First-principles data

Task: estimate the optB88-vdW//r2SCAN+rVV10 result for the reaction [C4H10O3P]H* + MoO2Cl2 → [C4H10O3P]MoOCl2(OH)* at a full inhibitor layer of butylphosphonic acid (bound by BuPO3H2 → PC4H10O3* + ½ H2; 5.7 per nm²) on bare Ru(0001) (1.57 nm² cell) (remark: not checked against measurements; a chelated product may be lower; a product has no bond to the surface, and might desorb; the reference layer relaxed to a lower form).
Answer: reaction energy before product desorption, relative to the separated reactants -0.04 eV

Task: estimate the r2SCAN-D4//PBE0-D3(BJ) result for the gas-phase reaction IrF6 + SiH4 → IrHF5 + SiH3F (remark: not checked against measurements).
Answer: enthalpy of reaction at 298 K -112.2 kJ/mol

Task: estimate the a collision-limit estimate on ωB97M-V//PBE0-D3(BJ) result for the gas-phase reaction Sn(iBu)Cl3 → SnCl3 + iBu (remark: not checked against measurements).
Answer: log₁₀ of the upper-bound high-pressure-limit rate coefficient in s⁻¹ at 200 °C -11.1, log₁₀ of the upper-bound high-pressure-limit rate coefficient in s⁻¹ at 300 °C -5.6 and log₁₀ of the upper-bound high-pressure-limit rate coefficient in s⁻¹ at 400 °C -1.8

Q: What does DFT (LDA) give for hexagonal wurtzite AlN having Be on 6.25% of its cation sites and compensating vacancies on 2.08% of its N sites (relaxed lattice parameters and positions (zero stress), one Al45Be3N47 SQS, no configurational averaging)?
A: The vL along c at constant D is 10.76 km s⁻¹.

Q: What does rev-vdW-DF2 give for solid In(CH2tBu)2(acac) (CH2tBu has SMILES CC(C)(C)[CH2-]) (2 formula units per primitive cell of the P-1 molecular crystal) (remark: this method missed its lab check on differences between like compounds; melting and decomposition are ignored; this method overstates metal-organics' vapor pressures, on average over tenfold; this functional's sublimation energies depend on the pseudopotentials)?
A: The log10 VP (Pa, 25 °C) is -2.1, the log10 VP (Pa, 50 °C) is -0.6, the log10 VP (Pa, 100 °C) is 2.0, the log10 VP (Pa, 150 °C) is 3.9 and the T_subl at p_sat = 1 Torr is 377 K.

Task: estimate the rev-vdW-DF2 result for the Si-terminated hexagonal MoSi2(10-11) surface with a layer of adsorbed I atoms (1.07 nm² surface supercell) (remark: not checked against measurements).
Answer: E_form per adsorbate (mean, 5.6 nm⁻², I2(g) reference) -1.29 eV

Q: What does r2SCAN+rVV10 give for a substrate-free HfO2 film with a thickness of 6 cation layers, cut parallel to the (001) plane of the polar Pca21 crystal (c-axis polarization, 1×2 cell (52 Å²) containing 1 O vacancy and 2 Sc in place of Hf, the dopants in the outermost cation plane on the P− side, with 2 OH⁻ adsorbed on P+ and 2 H⁺ on P−) (remark: this method missed its lab check)?
A: The segregation energy from the film's middle (negative if favorable) is -0.423 eV per Sc.

Q: What does DFT-PBEsol give for wurtzite AlN containing 33.3 at.% ytterbium relative to total cations (zero stress, single Al32Yb16N48 SQS, lowest-energy unconstrained switching path found, 48 f.u. reversed) (remark: not checked against measurements)?
A: The barrier height for polarization switching is 45.6 meV per formula unit.

Q: What does HSE06 on r2SCAN+rVV10 geometries give for polar orthorhombic (Pca21) Hf0.5Zr0.5O2 with Ge on 6.25% of the cation sites ((001) film at 0% biaxial strain, one quasi-random Hf15Zr15Ge2O64 cell) (remark: not checked against measurements)?
A: The calculated Eg (counting any defect levels) is 5.55 eV.

Q: What does RPBE + Boltzmann transport give for molybdenum (Mo)?
A: The electron mean free path λ at 295 K, from the ρλ product and the phonon-limited resistivity is 10.7 nm and the current-weighted electron mean free path at 295 K is 12.4 nm.

Q: What does HISS give for a Se vacancy near the interface of amorphous HfO2 on monolayer WSe2 (1.6 Å from interface 1 in monolayer WSe2) (remark: one site in one model; the same calculation in HSE06 missed its lab check)?
A: The defect level (0/-1) above the valence band edge of monolayer WSe2 is 1.04 eV and the defect level (-1/-2) above the valence band edge of monolayer WSe2 is 1.73 eV.

Task: estimate the DFT-PBEsol result for Sn hopping between interstitial positions in monoclinic zirconium dioxide [P21/c] (path: the lowest for long-range travel along one line, charge 0) (remark: not checked against measurements).
Answer: activation barrier for hopping 2.25 eV

Task: estimate the r2SCAN+rVV10 result for Si in place of Al at the 180° domain wall on (21-30) in wurtzite AlN (an IDB* with a kink every 2½ cells, whose step moves those kinks, at +4% biaxial strain across the polar axis, charge +1, one defect per 83 Å² of wall) (remark: not checked against measurements).
Answer: energy barrier for moving the defect-free domain wall over the same wall area 0.665 eV

Q: What does DFT-r2SCAN give for an O–B defect pair (O_N–B_Al) in aluminum nitride (AlN) (defect charge of +1)?
A: The Bader charge on a single Al atom at 3.8 Å from the defect centre is 2.40 e, the Bader charge on a single Al atom at 3.9 Å from the defect centre is 2.40 e and the avg. Bader charge (2 N sites, 4.1 Å from defect center) is -2.39 e.

Q: What does B2GP-PLYP-D3(BJ)//ωB97X-D3(BJ) give for the gas-phase dissociative electron attachment e⁻ + SiHClBr → SiClBr + H⁻ (remark: not checked against measurements)?
A: The thermochemical onset at 0 K is 1.49 eV.

Q: What does transition-state theory on optB88-vdW//r2SCAN+rVV10 give for the reaction [C5H14NSi]* + Si2Cl6 → Cl* + [C5H14NSi]Si(SiCl3)Cl2* at a full inhibitor layer of (dimethylamino)trimethylsilane (bound by SiMe3(NMe2) → SiC5H14N* + ½ H2; 2.0 per nm²) on bare W(110) (1.48 nm² cell, gas at 10 Pa) (remark: not checked against measurements; an unconfirmed saddle; with estimated vibrations)?
A: The log10 k_fwd (k_fwd in s⁻¹, adsorbed reactant) at 400 °C is 3.7.